r2SCAN-D4//PBE0-D3(BJ) predicts that the gas-phase reaction Co(dmp)3 → Co(dmp)2 + dmp (dmp: 3-dimethylaminopropyl) (remark: not checked against measurements; a ground state's spin is unsure) has a bond dissociation enthalpy at 298 K of 127.7 kJ/mol.
ωB97M-V//PBE0-D3(BJ) gives the gas-phase reaction AlCl2(OiPr) → AlCl(OiPr) + Cl (remark: not checked against measurements) a bond dissociation enthalpy at 298 K of 498.4 kJ/mol, a Gibbs energy of reaction at 298 K and 1 bar of 457 kJ/mol, a Gibbs energy of reaction at 500 K and 1 bar of 429 kJ/mol and a Gibbs energy of reaction at 700 K and 1 bar of 401 kJ/mol.
r2SCAN-D4//PBE0-D3(BJ) predicts that the gas-phase reaction HfCl3Br → HfCl3 + Br (remark: not checked against measurements) has a bond dissociation enthalpy at 298 K of 436.9 kJ/mol.
r2SCAN-D4//PBE0-D3(BJ) predicts that the gas-phase reaction MgH2 → MgH + H (remark: not checked against measurements) has a bond dissociation enthalpy at 298 K of 280.9 kJ/mol.
PBE0-D3(BJ) gives the gas-phase reaction HfI(NMe2)3 → HfI(NMe2)2 + NMe2 (remark: not checked against measurements) a bond dissociation enthalpy at 298 K of 392.6 kJ/mol and a reaction entropy at 298 K and 1 bar of 209 J/(mol K).
r2SCAN-D4//PBE0-D3(BJ) gives the gas-phase reaction AlCl2(NEtMe) → AlCl2 + NEtMe (remark: not checked against measurements) a bond dissociation enthalpy at 298 K of 356.3 kJ/mol.
r2SCAN-D4//PBE0-D3(BJ) gives the gas-phase reaction MoF5(OiPr) → MoF5 + OiPr (remark: not checked against measurements) a bond dissociation enthalpy at 298 K of 302.1 kJ/mol.
ωB97M(2)//PBE0-D3(BJ) gives the gas-phase reaction Fe(CO)4(thf) → Fe(CO)3(thf) + CO (thf: tetrahydrofuran) (remark: this method missed its lab check; far from the other functionals; a ground state's spin is unsure) a bond dissociation enthalpy at 298 K of 202.1 kJ/mol.
ωB97M(2)//PBE0-D3(BJ) predicts that the gas-phase reaction TiCp2H2 → TiCp2H + H (remark: not checked against measurements) has a bond dissociation enthalpy at 298 K of 232.7 kJ/mol.
ωB97M-V//PBE0-D3(BJ) predicts that the gas-phase reaction SiH3(nPr) → SiH3 + nPr has a bond dissociation enthalpy at 298 K of 360.2 kJ/mol, a Gibbs energy of reaction at 298 K and 1 bar of 308 kJ/mol, a Gibbs energy of reaction at 500 K and 1 bar of 271 kJ/mol and a Gibbs energy of reaction at 700 K and 1 bar of 236 kJ/mol.
CCSD(T)//PBE0-D3(BJ) predicts that the gas-phase reaction Ta(NEt)Cl3 → Ta(NEt)Cl2 + Cl has a bond dissociation enthalpy at 298 K of 468.9 kJ/mol.
CCSD(T)//PBE0-D3(BJ) gives the gas-phase reaction Lu(OEt)3 → Lu(OEt)2 + OEt (remark: not checked against measurements) a bond dissociation enthalpy at 298 K of 447.8 kJ/mol.
ωB97M(2)//PBE0-D3(BJ) predicts that the gas-phase reaction GeCl3 → GeCl2 + Cl has a bond dissociation enthalpy at 298 K of 184.7 kJ/mol.
PBE0-D3(BJ) predicts that the gas-phase reaction Si(OSiMe3)4 → Si(OSiMe3)3 + OSiMe3 (remark: not checked against measurements) has a bond dissociation enthalpy at 298 K of 583.9 kJ/mol and a reaction entropy at 298 K and 1 bar of 194 J/(mol K).
ωB97M(2)//PBE0-D3(BJ) gives the gas-phase reaction Hf(NH2)2(NMe2)2 → Hf(NH2)2(NMe2) + NMe2 (remark: not checked against measurements) a bond dissociation enthalpy at 298 K of 394.1 kJ/mol.
r2SCAN-D4//PBE0-D3(BJ) gives the gas-phase reaction Mo(vinyl)F5 → MoF5 + vinyl (remark: not checked against measurements) a bond dissociation enthalpy at 298 K of 157.4 kJ/mol.